With RPBE on r2SCAN geometries, we obtain for dissolved Hf in Mo2C (space group Pbcn) (rich limits set by the pure elements or spontaneous vacancies, ignoring other compounds) (remark: the same calculation in r2SCAN missed its lab check) a Mo-rich equilibrium activation enthalpy of diffusion via V_Mo, with its most stable site as the zero of energy of 5.02 eV and an equilibrium activation energy Q for diffusion via Mo vacancies in the C-rich limit, measured from its lowest-energy site of 4.75 eV. With RPBE on r2SCAN geometries, we obtain for dissolved Ga in cubic Mo$_{3}$Al (space group No. 223) (Δμ$_{i}$ ≤ 0 and vacancy E$_{f}$ ≥ 0 as the only bounds on the rich limits, no limits from other compounds) (remark: the same calculation in r2SCAN missed its lab check; this route is in doubt) a Mo-rich equilibrium activation enthalpy of diffusion via V_Mo, with its most stable site as the zero of energy of 7.04 eV and an equilibrium activation energy Q for diffusion via Mo vacancies in the Al-rich limit, measured from its lowest-energy site of 5.50 eV. With DFT-r2SCAN, we obtain for dissolved Ge in cubic trimolybdenum silicide (Mo$_{3}$Si) (space group No. 223) (Δμ$_{i}$ ≤ 0 and vacancy E$_{f}$ ≥ 0 as the only bounds on the rich limits, no limits from other compounds) (remark: this method missed its lab check; this route is in doubt) a Mo-rich equilibrium activation enthalpy of diffusion via V_Mo, with its most stable site as the zero of energy of 6.68 eV and an equilibrium activation energy Q for diffusion via Mo vacancies in the Si-rich limit, measured from its lowest-energy site of 4.47 eV.